First-principles data

- amorphous SiO2/largely crystalline HfO2 with an oxide layer of 75% Ta and 25% Ce: r2SCAN with HSE06's opening (remark: a learned potential made the glass) theoretical slab band gap 2.810 eV
- amorphous SiO2/largely crystalline HfO2 with an oxide layer whose cations are 50% Mg and 50% Sr: r2SCAN with HSE06's opening (remark: a learned potential made the glass) theoretical slab band gap 4.841 eV
- amorphous SiO2/largely crystalline HfO2 with an oxide layer whose cations are 50% Al and 50% Ba: r2SCAN with HSE06's opening (remark: a learned potential made the glass) theoretical slab band gap 4.825 eV
- a-SiO2/mostly crystalline HfO2 interface with a 50/50 Al/Dy mixed-oxide layer at 3.6×10¹⁴ cations per cm²: r2SCAN with HSE06's opening (remark: a learned potential made the glass; this method failed its lab check; 4f levels left out) theoretical slab band gap 4.961 eV
- a-SiO2/mostly crystalline HfO2 interface with a 50/50 Ge/Rb mixed-oxide layer at 3.6×10¹⁴ cations per cm²: r2SCAN with HSE06's opening (remark: a learned potential made the glass; this method failed its lab check) theoretical slab band gap 4.764 eV
- amorphous SiO2/largely crystalline HfO2 with an oxide layer whose cations are 75% Tl and 25% La: r2SCAN with HSE06's opening (remark: a learned potential made the glass) theoretical slab band gap 3.802 eV
- amorphous SiO2/largely crystalline HfO2 with an oxide layer of 75% Ac and 25% Gd: r2SCAN with HSE06's opening (remark: a learned potential made the glass; 4f levels left out) theoretical slab band gap 4.848 eV
- amorphous SiO2/largely crystalline HfO2 with an oxide layer whose cations are 75% Sn and 25% Mo: r2SCAN with HSE06's opening (remark: a learned potential made the glass) theoretical slab band gap 3.297 eV
- amorphous SiO2/largely crystalline HfO2 with an oxide layer whose cations are 75% La and 25% Mg: r2SCAN with HSE06's opening (remark: a learned potential made the glass) theoretical slab band gap 5.062 eV
- amorphous SiO2/largely crystalline HfO2 with an oxide layer whose cations are 75% In and 25% V: r2SCAN with HSE06's opening (remark: a learned potential made the glass) theoretical slab band gap 3.494 eV
- amorphous SiO2/largely crystalline HfO2 with an oxide layer whose cations are 50% Sc and 50% Sr: r2SCAN with HSE06's opening (remark: a learned potential made the glass) theoretical slab band gap 4.896 eV
- amorphous SiO2/largely crystalline HfO2 with an oxide layer whose cations are 75% Zr and 25% Nd: r2SCAN with HSE06's opening (remark: a learned potential made the glass; 4f levels left out) theoretical slab band gap 4.934 eV